{"compound": "H transfer from adsorbed CH3OH to the surface, leaving adsorbed CH2OH, on Rh(211) already bearing 1.7 MeCp ligands per square nanometer", "system": "supercell area of 1.78 nm²", "method": "harmonic transition-state theory on RPBE//rev-vdW-DF2", "remark": "the layer has a lower arrangement that the search missed; any barrier to entering the layer is left out", "common logarithm of the reaction probability per surface collision from the gas phase at 300 °C, layer blocking not included": -8.7}